- γ'-MoC (P63/mmc): rSCAN density of states within about 0.4 eV of the Fermi energy 0.376 states/eV per atom